Simulation summary

DFT (r2SCAN) predicts that a rhenium substitutional on vanadium (Re_V) in divanadium nitride (space group P-31m) has a Bader charge of Re of -0.08 e, a magnetic moment of Re of 0 μB, a relaxation volume of 2.2 Å³ and a shortest Re-N distance of 2.00 Å.
DFT (r2SCAN) predicts that Re on Si's site in MoSi2 (space group I4/mmm) has a Bader charge of Re of -0.20 e, a magnetic moment of Re of 0.9 μB, a relaxation volume of 6.5 Å³, a shortest Re-Mo distance of 2.53 Å and a shortest Re-Si distance of 2.64 Å.